Relaxed structures from a DFT study of Zn on Al's site near the interface of amorphous Al2O3 on amorphous InGaZn4O7

They can include metastable forms and reference structures, such as a clean host or a free molecule. Learned potentials proposed many of the starting structures, and made any amorphous part.

A periodic cell (Al51Ga11In11O155Zn45, charge +1), relaxed in HSE06:
273
Lattice="11 0 0 0 11 0 0 0 25.5228" pbc="T T T"
Zn 0.518 1.323 0.055
O 5.567 3.807 0.211
O 8.621 7.705 0.188
Al 10.643 4.597 0.345
Zn 5.104 8.733 0.387
Ga 6.715 0.44 0.481
Zn 10.597 7.838 0.509
Zn 3.619 3.962 0.614
O 7.102 9.68 0.569
In 7.553 5.829 0.667
O 3.207 8.881 0.723
Zn 8.668 2.265 1.366
O 5.994 7.236 1.416
O 3.019 5.578 1.454
O 3.917 2.074 1.608
O 10.489 1.543 1.772
O 6.931 1.298 2.083
O 7.85 3.928 2.061
O 10.863 4.501 2.126
In 7.776 8.436 2.118
O 0.805 7.633 2.178
In 5.854 3.156 2.318
Zn 4.488 6.529 2.389
Zn 1.344 5.783 2.51
Zn 2.377 8.873 2.495
O 8.532 6.541 2.573
Zn 10.725 10.883 2.716
Ga 3.083 1.051 2.933
O 1.724 10.721 2.939
O 9.555 9.354 2.974
Zn 0.329 2.804 3.134
O 4.892 4.854 3.319
In 8.954 4.818 3.642
Zn 10.538 7.743 3.646
O 3.807 7.938 3.608
O 6.99 9.597 3.654
O 4.408 0.123 3.783
Zn 6.373 0.61 3.846
O 2.187 2.483 3.777
O 5.762 2.505 4.35
O 1.945 5.534 4.434
Zn 5.34 8.889 4.423
In 3.376 3.943 4.629
Ga 8.699 10.016 4.603
O 10.322 0.194 4.739
O 10.23 3.404 4.702
Zn 5.79 5.706 4.843
O 0.962 8.453 4.947
O 9.963 6.336 5.017
Zn 1.12 10.408 5.002
Zn 2.635 7.375 5.084
O 7.608 5.025 5.31
O 7.742 0.414 5.399
O 6.362 7.371 5.582
Zn 4.256 0.489 5.674
In 0.388 4.871 5.733
O 8.959 8.647 5.809
Zn 9.454 1.545 5.94
Ga 8.155 6.87 5.917
O 4.66 4.598 6.068
O 5.108 9.764 6.139
O 2.408 0.213 6.196
In 6.487 3.215 6.177
O 1.81 3.6 6.652
In 10.772 8.006 6.656
O 3.303 7.76 6.871
Zn 6.636 10.824 6.907
O 5.364 1.451 6.998
Zn 1.527 1.668 7.016
O 8.202 2.442 7.176
Zn 5.356 8.193 7.263
O 0.578 6.191 7.416
Zn 2.742 9.608 7.467
O 10.71 1.471 7.593
O 8.737 6.917 7.746
O 0.787 9.396 7.706
Zn 4.691 5.113 7.947
O 6.284 4.059 8.179
Zn 2.339 6.816 8.248
O 6.699 9.575 8.408
Ga 1.978 3.839 8.514
O 5.612 6.747 8.524
Zn 4.244 1.198 8.573
Zn 9.743 2.869 8.582
Zn 0.043 10.857 8.683
Zn 7.026 2.394 8.828
Zn 7.326 5.643 8.848
O 2.553 2.117 8.877
O 3.848 10.308 8.929
Zn 10.258 5.739 8.954
O 3.129 5.123 9.088
In 8.326 8.525 9.155
O 0.401 4.02 9.408
O 8.796 4.48 9.355
O 9.478 10.153 9.688
O 5.704 1.421 9.919
O 2.416 7.702 9.905
O 8.579 2.057 10.097
Zn 5.677 10.244 10.095
O 10.462 7.131 10.277
O 1.167 10.984 10.294
O 7.534 7.092 10.411
Zn 5.516 7.266 10.4
In 2.836 9.611 10.699
Ga 8.557 0.385 10.837
In 2.16 1.702 10.99
Ga 8.428 3.688 11.137
Ga 1.1 7.259 11.077
Zn 3.466 5.115 11.236
O 4.766 8.841 11.238
O 7.176 10.358 11.339
Ga 5.406 2.479 11.395
O 6.606 3.903 11.353
Zn 0.408 4.404 11.392
Zn 10.774 9.979 11.426
O 3.705 3.189 11.461
Zn 8.985 6.952 11.734
O 3.519 0.317 11.789
O 9.604 4.944 11.857
O 4.948 6.146 11.946
O 1.195 8.816 12.042
O 0.719 2.656 12.144
O 1.709 5.765 12.061
O 9.766 0.425 12.195
O 9.405 8.658 12.641
Zn 6.47 5.3 12.794
O 8.46 2.648 12.901
Zn 4.731 7.853 12.991
Zn 7.735 9.579 13.032
O 5.641 1.63 13.12
Ga 10.189 1.985 13.132
Al 4.128 0.536 13.402
O 8.003 6.244 13.62
Zn 0.014 8.571 13.704
Zn 9.678 5.3 13.82
O 3.012 7.543 13.896
Ga 7.113 2.418 14.126
Zn 4.309 3.251 14.108
Al 2.02 6.077 14.058
O 6.337 8.325 14.107
O 3.18 1.671 14.238
Zn 1.562 2.707 14.159
O 2.732 4.436 14.249
O 6.175 4.062 14.344
O 0.24 6.675 14.261
O 4.226 9.996 14.329
O 0.198 1.257 14.424
O 10.555 3.743 14.393
O 7.204 10.63 14.615
O 1.23 9.636 14.821
Al 7.564 7.322 14.984
Al 2.849 8.941 14.95
Al 5.775 9.765 15.266
Al 0.368 0.004 15.554
O 7.783 1.877 15.775
O 9.025 7.851 15.852
Al 8.117 0.171 15.99
O 4.351 5.686 16.028
O 1.845 6.016 16.018
O 9.716 10.438 15.967
Al 10.765 3.779 16.115
Al 5.891 4.766 16.068
Al 0.212 6.714 16.09
O 4.577 3.227 16.177
Al 2.969 4.426 16.169
O 6.841 6.357 16.244
O 1.498 3.252 16.275
O 5.321 0.16 16.567
O 10.096 5.428 16.577
O 3.172 8.465 16.599
O 6.324 8.883 16.703
O 0.949 0.514 17.049
O 7.38 4.139 16.968
Al 9.737 8.977 16.971
Al 4.831 1.77 17.146
O 0.339 8.209 17.077
O 9.848 2.861 17.226
Al 3.487 6.492 17.412
Al 1.625 1.985 17.547
Al 7.953 2.534 17.529
Al 8.509 5.383 17.505
O 7.726 10.977 17.728
Al 6.404 7.456 17.806
O 3.07 4.723 17.949
Al 1.929 8.71 17.853
O 3.285 1.527 17.992
Al 6.063 10.234 17.987
O 6.162 2.325 18.234
O 5.003 6.565 18.445
O 7.753 6.585 18.577
O 2.402 7.222 18.613
O 9.501 9.431 18.674
O 1.083 2.927 18.934
O 2.208 10.07 18.916
O 9.145 4.564 19.047
O 8.794 1.876 19.07
Al 10.183 3.074 19.068
O 5.998 8.81 19.087
Al 8.929 0.119 19.23
O 5.085 0.116 19.349
Al 3.325 0.369 19.348
Al 2.51 4.174 19.5
Al 5.717 3.061 19.756
O 1.125 5.308 20.026
O 3.914 3.062 20.133
O 6.438 4.656 20.059
Al 8.184 5.602 20.126
Al 5.19 5.906 20.072
Al 10.023 8.498 20.062
O 0.746 8.42 20.203
O 10.689 0.247 20.293
Al 2.02 6.957 20.314
O 9.356 6.974 20.433
Al 1.2 10.156 20.518
O 3.57 5.54 20.624
Al 5.052 8.605 20.562
O 7.759 10.795 20.553
Al 6.109 0.306 20.882
O 2.496 0.398 20.937
O 10.472 3.067 20.903
O 3.328 8.275 20.952
O 5.849 2.019 21.187
O 5.856 7.12 21.198
Al 0.536 4.381 21.363
Al 10.689 1.47 21.629
O 9.504 9.159 21.635
O 5.302 9.942 21.661
Al 4.211 2.594 21.878
O 2.144 3.79 22.014
O 8.403 5.512 21.991
O 1.821 6.6 22.121
Al 9.027 7.276 22.148
Al 8.42 10.473 22.218
O 9.2 1.13 22.498
Al 3.285 5.289 22.483
O 0.934 10.059 22.45
Al 2.995 8.031 22.709
Al 2.259 0.338 22.8
O 4.687 4.042 22.829
O 0.964 1.7 22.882
O 6.834 0.278 22.976
O 3.904 1.196 22.957
O 10.806 4.751 22.968
O 7.656 7.855 23.02
Al 5.986 7.162 23.091
O 4.205 6.777 23.165
O 10.415 7.465 23.247
Al 8.911 4.564 23.344
O 7.516 3.365 23.404
Al 10.601 9.272 23.407
O 3.328 9.73 23.446
Al 5.119 10.398 23.408
Al 7.865 1.645 23.518
Al 0.756 6.354 23.613
Al 1.439 3.345 23.697
O 8.967 9.92 23.886
Al 5.992 4.185 24.035
O 2.274 5.105 24.067
O 5.809 8.771 24.097
O 6.516 5.833 24.231
O 1.934 7.814 24.178
Al 7.751 8.81 24.558
O 2.846 2.942 24.736
O 2.027 0.326 24.935
Al 2.121 9.489 24.935
O 5.133 0.148 25.118
O 0.272 3.167 25.082
O 9.049 4.769 25.111
O 0.3 9.442 25.118
Zn 3.718 1.36 25.177
O 8.045 1.448 25.234
O 0.385 6.115 25.411
Zn 2.555 6.588 25.477

A periodic cell (Al103Ga22In22O310Zn89, net moment 1 μB), relaxed in HSE06:
546
Lattice="11 11 0 -11 11 0 0 0 25.5228" pbc="T T T"
O 2.193 11.264 0.015
Al 3.616 12.319 0.039
Zn 3.531 15.38 0.026
Zn 0.514 1.289 0.143
O -2.361 7.687 0.167
Zn 0.574 12.304 0.157
O -5.413 14.827 0.193
O 5.48 14.857 0.163
O -2.467 18.728 0.16
Zn -5.924 8.716 0.345
Al -0.305 15.56 0.318
Al -0.296 4.614 0.369
Zn 5.127 8.622 0.385
Zn 2.213 18.024 0.409
Zn -0.509 18.842 0.45
Zn -0.391 7.887 0.479
O -3.837 9.691 0.544
Ga -4.245 11.443 0.464
Ga 6.634 11.475 0.504
Zn 3.654 3.961 0.599
O 6.988 9.702 0.574
In -3.429 16.804 0.644
In -3.416 5.818 0.66
O 3.239 8.745 0.729
O -7.832 8.915 0.717
O 3.008 5.567 1.421
O 6.028 7.159 1.447
O -5.015 7.251 1.372
Zn -2.34 13.296 1.375
Zn 8.611 13.276 1.404
O 3 16.624 1.408
O 3.961 12.842 1.693
O -7.113 13.168 1.66
O -0.568 1.566 1.791
O -0.539 12.537 1.81
O -3.235 3.945 2.049
O -0.156 4.526 2.149
In -3.248 8.434 2.105
In 7.767 8.438 2.108
O -4.067 12.324 2.063
O 6.855 12.345 2.102
O -3.162 14.996 2.053
O -0.105 15.458 2.103
O 0.906 18.599 2.102
O 0.779 7.654 2.17
In 5.715 14.192 2.248
Zn -6.53 6.544 2.347
In -5.151 14.173 2.336
Zn 4.461 6.513 2.402
Zn 1.34 5.808 2.491
Zn 2.367 8.848 2.509
O -2.492 6.537 2.56
Zn -8.616 8.99 2.572
Zn 1.379 16.691 2.574
O -2.26 17.613 2.561
O -9.268 10.825 2.675
Zn -0.298 10.878 2.766
Zn 10.784 10.905 2.802
O -1.452 20.394 2.924
O -1.476 9.346 2.975
O 1.688 10.647 3.03
Ga 3.059 11.944 3.041
Ga -7.952 12.102 2.966
Zn 0.302 2.821 3.137
Zn 0.346 13.776 3.151
O -6.156 15.837 3.325
O 4.888 15.897 3.289
Zn -0.498 18.714 3.525
In -2.097 4.813 3.635
Zn -0.493 7.74 3.648
O 3.779 7.911 3.612
O -7.209 7.959 3.586
O -4.047 9.592 3.63
O 6.953 9.569 3.617
In -2.01 15.84 3.643
O 2.138 2.507 3.821
O -6.608 11.163 3.764
Zn -4.631 11.624 3.843
O 2.189 13.427 3.803
O 4.394 11.007 3.86
Zn 6.29 11.643 3.854
O -5.162 13.523 4.345
O 1.895 5.538 4.423
Zn -5.687 8.905 4.432
Zn 5.289 8.928 4.434
O 5.52 13.555 4.353
O 1.991 16.46 4.445
Ga -2.346 9.999 4.605
Ga 8.636 10.017 4.556
In 3.473 14.849 4.608
O -0.817 3.395 4.697
In 3.323 3.965 4.667
O -0.764 14.399 4.682
Zn -5.235 5.718 4.829
O -0.707 11.165 4.768
O 10.279 11.18 4.767
Zn -5.239 16.68 4.837
O 0.914 19.415 4.856
O -1.084 6.314 5.006
O 0.908 8.414 4.968
O -0.981 17.298 5.036
Zn 2.6 18.35 5.042
Zn 2.593 7.363 5.088
Zn 1.073 10.364 5.069
O -3.429 5.001 5.305
O 7.673 11.43 5.329
O -3.39 16.056 5.273
O -3.294 11.385 5.405
Zn -10.139 10.297 5.466
O -4.643 7.372 5.56
O 6.311 7.354 5.552
In 0.342 4.868 5.729
Zn 4.239 11.442 5.75
Zn -6.761 11.489 5.66
In 0.425 15.813 5.735
O -2.078 19.615 5.719
O -2.065 8.628 5.798
Ga -2.867 6.856 5.911
Zn 9.413 12.583 5.903
Ga -2.903 17.878 5.893
Zn -1.574 12.503 5.967
O -6.359 15.595 6.077
O 4.642 15.644 6.081
O -5.954 9.749 6.157
O 5.112 9.738 6.191
O -8.6 11.234 6.207
O 2.382 11.183 6.231
In -4.505 14.208 6.192
In 6.431 14.218 6.19
O 1.797 3.63 6.647
In -0.284 18.872 6.584
In -0.27 7.986 6.684
O 1.813 14.562 6.696
O 3.238 18.739 6.832
O 3.246 7.729 6.864
Zn -4.408 10.805 6.907
Zn 6.644 10.815 6.902
Zn 1.534 1.699 7.019
O -5.649 12.457 6.982
O 5.358 12.455 7.017
Zn 1.521 12.644 7.055
O 8.173 13.442 7.148
Zn -5.665 8.146 7.23
Zn 5.304 8.133 7.231
O -2.783 13.454 7.176
O 0.542 6.167 7.425
Zn -8.187 9.6 7.423
O 0.578 17.138 7.436
O 0.693 20.488 7.422
Zn 2.73 9.576 7.493
O -0.29 1.482 7.574
O -0.293 12.45 7.624
O -2.271 6.918 7.74
O 0.758 9.378 7.714
O -2.248 17.941 7.708
Zn 4.693 5.12 7.96
Zn 4.682 16.119 7.968
O 6.248 15.042 8.2
O -4.728 15.055 8.176
Zn 2.342 17.786 8.227
Zn 2.307 6.81 8.259
O -4.279 9.623 8.434
Zn -1.3 2.856 8.543
Ga 1.968 3.858 8.515
O -5.406 6.76 8.535
O 5.612 6.761 8.533
O 6.779 9.676 8.453
Ga 1.975 14.829 8.545
Zn -6.756 12.203 8.555
Zn 4.24 12.18 8.59
Zn -1.275 13.859 8.574
Zn 0.039 21.846 8.641
Zn 0.036 10.841 8.704
Zn -3.695 5.629 8.839
Zn -3.981 13.395 8.825
Zn 6.996 13.37 8.812
Zn -3.681 16.643 8.841
O -7.162 10.32 8.919
O 3.835 10.299 8.936
O -8.441 13.14 8.867
O 2.563 13.117 8.923
Zn -0.753 5.723 8.976
Zn -0.735 16.716 8.97
O 3.123 5.132 9.098
In -2.695 8.528 9.143
In 8.331 8.53 9.137
O 3.118 16.122 9.125
O -2.212 4.467 9.342
O 0.4 4.012 9.421
O 0.401 15.002 9.442
O -2.206 15.481 9.356
O -1.525 10.136 9.722
O 9.52 10.132 9.699
O 2.351 18.758 9.836
O 2.409 7.704 9.912
O -5.309 12.424 9.919
O 5.689 12.408 9.94
Zn 5.707 10.245 10.098
Zn -5.309 10.255 10.093
O 8.569 13.043 10.082
O -2.427 13.057 10.105
O -9.821 10.973 10.239
O -0.531 7.117 10.292
O 1.168 10.977 10.31
O -0.537 18.128 10.27
O -3.462 7.097 10.418
Zn -5.474 7.28 10.398
Zn 5.529 7.283 10.398
O -3.454 18.103 10.408
In -8.149 9.621 10.684
In 2.847 9.613 10.706
Ga -2.446 11.386 10.85
Ga 8.575 11.373 10.828
In -8.847 12.7 10.959
In 2.152 12.697 11.009
Ga -2.571 3.678 11.112
Ga 1.104 7.258 11.091
Ga -2.57 14.695 11.128
Ga 1.102 18.27 11.06
Zn 3.474 5.114 11.226
O -6.242 8.846 11.239
O 4.771 8.85 11.248
Zn 3.477 16.109 11.24
Zn 0.409 4.396 11.393
Zn -0.229 9.971 11.428
O -3.844 10.404 11.383
O 7.19 10.381 11.37
Ga -5.596 13.482 11.39
Ga 5.41 13.47 11.403
O -4.39 14.9 11.365
O 6.611 14.891 11.361
Zn 0.414 15.412 11.408
Zn -0.204 20.976 11.4
O -7.299 14.187 11.463
O 3.713 14.189 11.527
Zn -2.011 6.963 11.732
Zn -2.01 17.96 11.727
O -1.399 4.932 11.847
O -7.51 11.323 11.805
O 3.499 11.319 11.821
O 4.953 6.143 11.944
O -1.394 15.949 11.861
O -6.051 6.151 11.95
O 1.21 19.819 12.039
O 0.733 2.646 12.146
O 1.713 5.756 12.067
O 1.196 8.814 12.059
O 1.718 16.785 12.058
O -1.223 11.43 12.2
O 9.801 11.426 12.175
O 0.729 13.668 12.172
O -1.6 8.66 12.66
O -1.583 19.649 12.653
Zn -4.526 5.302 12.777
Zn -4.53 16.302 12.797
O -2.532 2.637 12.899
O -2.535 13.653 12.906
Zn 4.732 7.849 12.98
Zn -6.266 7.864 12.984
Zn -3.262 9.593 13.038
Zn 7.751 9.575 13.03
Ga -0.804 1.974 13.124
O -5.37 12.643 13.129
O 5.638 12.627 13.138
Ga -0.81 12.985 13.136
Al -6.88 11.54 13.409
Al 4.121 11.541 13.424
O -3 6.241 13.613
O -2.999 17.244 13.629
Zn 0.017 8.582 13.709
Zn 0.031 19.58 13.694
Zn -1.328 5.291 13.8
Zn -1.326 16.307 13.819
O 3.008 7.532 13.883
O 3.02 18.554 13.904
Al 2.015 6.064 14.04
Zn 1.569 2.697 14.145
O -4.662 8.333 14.116
O 6.337 8.324 14.103
Ga -3.884 13.423 14.125
Ga 7.116 13.421 14.117
Zn -6.683 14.245 14.112
Zn 4.303 14.268 14.066
Al 2.024 17.093 14.053
O 2.737 4.424 14.242
O 0.232 6.676 14.237
Zn 1.564 13.71 14.168
O 2.731 15.453 14.25
O -6.77 10.002 14.342
O 4.223 9.992 14.336
O -7.817 12.662 14.272
O 3.186 12.676 14.278
O 6.178 15.068 14.333
O 0.246 17.682 14.27
O 0.188 1.263 14.44
O -0.43 3.75 14.382
O 0.197 12.266 14.434
O -0.452 14.758 14.409
O -4.816 15.066 14.354
O -3.799 10.648 14.624
O 7.219 10.621 14.617
O 1.238 9.644 14.845
O 1.239 20.641 14.826
Al 2.852 8.926 14.939
Al -3.434 7.321 14.97
Al -8.143 8.947 14.962
Al -3.439 18.323 14.988
Al -5.219 9.773 15.274
Al 5.785 9.758 15.251
Al -10.625 11.006 15.563
Al 0.366 11.016 15.566
O -1.969 7.839 15.835
O -3.204 12.893 15.778
O 7.787 12.873 15.768
O -1.985 18.852 15.872
O 4.343 5.675 16.014
O 1.821 5.991 15.994
O -1.289 10.433 15.958
O 9.725 10.436 15.979
Al -2.88 11.186 15.993
Al 8.126 11.168 15.988
O 4.358 16.705 16.028
O 1.86 17.039 16.025
Al -0.227 3.776 16.102
Al 0.194 6.7 16.058
Al -0.232 14.796 16.125
Al -5.103 15.771 16.071
Al 5.89 15.774 16.05
Al 0.227 17.728 16.097
Al 2.962 4.421 16.16
O -4.154 6.364 16.241
O -6.413 14.227 16.182
O 4.585 14.25 16.16
Al 2.981 15.443 16.162
O -4.192 17.371 16.236
O 1.501 3.242 16.275
O 1.501 14.277 16.27
O -0.915 5.419 16.562
O 3.177 8.412 16.577
O -7.825 8.471 16.615
O -5.68 11.166 16.583
O 5.329 11.163 16.55
O -0.878 16.444 16.609
O -4.656 8.901 16.712
O 6.322 8.884 16.696
O -3.619 4.143 16.95
Al -1.269 8.969 16.953
O -3.602 15.159 16.988
Al -1.265 19.977 16.986
O 0.326 8.187 17.054
O -10.038 11.506 17.059
O 0.895 11.56 17.068
Al 4.842 12.781 17.104
O 0.343 19.22 17.088
O -1.147 2.856 17.213
Al -6.169 12.777 17.156
O -1.153 13.897 17.25
Al 3.508 6.483 17.399
Al 3.481 17.506 17.413
Al -2.5 5.395 17.485
Al 1.621 13.012 17.535
Al -3.042 13.541 17.536
Al 7.961 13.541 17.508
Al 1.629 1.982 17.55
Al -2.444 16.366 17.55
O -3.272 11.014 17.732
O 7.732 10.963 17.725
Al 6.416 7.448 17.791
Al -4.596 7.468 17.807
Al 1.918 8.651 17.814
O 3.071 4.719 17.942
O 3.287 12.532 17.931
O 3.072 15.736 17.945
Al 1.932 19.718 17.872
Al 6.07 10.229 17.968
Al -4.93 10.253 18.001
O -7.712 12.533 18.008
O -4.833 13.341 18.235
O 6.171 13.326 18.198
O -5.998 6.58 18.447
O 5.017 6.555 18.432
O -3.242 6.596 18.567
O 2.416 7.194 18.599
O -1.526 9.43 18.648
O -3.23 17.587 18.574
O 2.395 18.225 18.631
O -1.493 20.432 18.691
O 2.212 10.039 18.814
O 1.08 2.932 18.931
O -8.78 10.069 18.94
O 1.096 13.945 18.93
O -1.862 4.563 19.026
Al -0.821 3.072 19.053
O -5.001 8.824 19.092
O 5.996 8.809 19.077
O -2.203 12.897 19.084
O 8.789 12.876 19.052
Al -0.8 14.077 19.1
O -1.831 15.577 19.105
Al -2.062 11.136 19.229
Al 8.93 11.121 19.233
Al 3.325 11.336 19.236
O 5.082 11.114 19.317
O -5.908 11.136 19.367
Al -7.672 11.375 19.367
Al 2.509 4.186 19.498
Al 2.52 15.186 19.5
Al 5.739 14.08 19.713
Al -5.273 14.083 19.755
O -4.55 4.675 20.042
O 1.113 5.313 20.018
Al -1.005 8.489 20.027
Al -2.815 5.596 20.115
Al -5.808 5.92 20.073
Al 5.186 5.923 20.068
O 0.721 8.412 20.09
O -7.07 14.095 20.129
O 3.946 14.078 20.095
O -4.56 15.679 20.07
O 1.139 16.296 20.068
Al -0.97 19.516 20.092
Al -2.819 16.629 20.152
O 0.752 19.432 20.238
Al 2.005 6.968 20.294
O -0.326 11.244 20.254
O 10.678 11.255 20.296
Al 2.031 17.962 20.342
O -1.651 6.965 20.424
Al 1.175 10.137 20.394
Al -9.798 10.172 20.542
O -3.233 10.807 20.55
O -1.666 18.007 20.462
O 3.562 5.579 20.618
Al -5.936 8.619 20.576
Al 5.043 8.632 20.553
O 7.754 10.795 20.555
O 3.58 16.537 20.63
O 2.441 11.409 20.773
O -0.548 3.065 20.885
O 3.309 8.341 20.931
Al -4.877 11.333 20.904
Al 6.1 11.322 20.852
O -8.527 11.43 20.94
O -0.469 14.025 20.937
O -7.65 8.275 20.976
O 5.908 13.046 21.136
O -5.119 7.129 21.189
O 5.836 7.144 21.191
O -5.135 13.052 21.189
Al 0.524 4.37 21.342
Al 0.57 15.359 21.415
Al -0.317 1.477 21.636
O -1.485 9.155 21.608
Al -0.252 12.424 21.65
O -5.686 9.961 21.669
O 5.296 9.965 21.652
O -1.482 20.183 21.668
Al 4.259 13.6 21.832
Al -6.783 13.617 21.875
O 2.156 3.821 21.975
O -2.553 5.491 21.988
O 2.179 14.727 22.023
O -2.628 16.542 22.015
O 1.799 6.676 22.08
Al -1.956 7.265 22.142
O 1.858 17.597 22.136
Al -2.565 10.474 22.209
Al 8.403 10.481 22.226
Al -1.973 18.285 22.187
O 0.967 10.019 22.327
Al 3.258 5.349 22.473
O -10.082 10.119 22.477
O -1.758 12.123 22.505
O 9.197 12.134 22.514
Al 3.283 16.291 22.498
Al 2.351 11.289 22.561
Al -7.965 8.011 22.746
Al 2.942 8.094 22.686
Al -8.747 11.408 22.819
O 3.957 12.123 22.757
O 4.707 15.036 22.818
O 0.946 1.773 22.882
O -7.104 12.236 22.939
O 1.066 12.575 22.923
O -6.346 15.067 22.856
O -0.169 4.678 22.989
O -3.326 7.851 23.007
O 7.626 7.91 23.004
O -4.143 11.303 22.958
O 6.821 11.299 22.987
O -0.22 15.798 22.953
Al -4.99 7.156 23.086
Al 5.956 7.212 23.076
O -6.753 6.752 23.161
O 4.174 6.845 23.155
O -0.566 7.457 23.229
Al -2.05 15.572 23.328
O -0.565 18.466 23.265
Al -2.069 4.544 23.352
Al -0.362 9.272 23.356
Al -5.885 10.423 23.411
Al 5.063 10.547 23.375
O -3.469 14.382 23.387
O 7.534 14.353 23.406
Al -0.415 20.283 23.406
O -7.662 9.739 23.451
O 3.256 9.835 23.471
Al 7.867 12.635 23.546
Al -3.104 12.662 23.509
Al 0.803 6.376 23.622
Al 0.83 17.335 23.65
Al 1.442 3.443 23.657
Al 1.638 14.236 23.753
O -2.008 9.905 23.855
O 8.941 9.941 23.904
O 2.22 5.174 24.01
Al -4.995 15.209 24.015
Al 6.021 15.176 24.012
O -5.174 8.773 24.083
O 5.755 8.851 24.083
O 2.268 16.043 24.07
O -4.414 5.814 24.208
O 1.927 7.867 24.173
O -4.509 16.873 24.215
O 1.951 18.813 24.194
Al -3.224 8.807 24.547
Al 7.682 8.867 24.542
O 2.871 2.869 24.702
O 2.987 13.697 24.768
Al -8.92 9.52 24.891
O -9.01 11.331 24.901
Al 2.138 9.514 25.01
O -1.895 4.681 25.126
O 0.315 9.519 25.061
O -5.829 11.149 25.113
O 5.046 11.394 25.073
O 0.373 14.13 25.07
O -1.923 15.731 25.109
O 0.265 20.429 25.12
O 0.528 3.201 25.212
O -2.922 12.47 25.225
O 8.003 12.445 25.265
O 0.379 6.15 25.415
Zn 2.61 6.617 25.441
Zn -7.335 12.217 25.401
O 0.352 17.127 25.418
